Calculations on MgHfAu2 [Fm-3m] with PET-OMAD-S (machine-learned potential) yield a longitudinal sound speed in the polycrystalline material of 3.624 km/s, a speed of sound (shear waves, polycrystal) of 1.718 km/s and a θ_D from elastic constants of 219.5 K. With DFT (LDA), we obtain for ZrTiPt₂Si₂ [P4̄m2] (-4.5% biaxial strain in the (001) plane) a strain energy of 53.11 meV atom⁻¹ and a ⟨σ_∥⟩ (tension positive) of -10.88 GPa.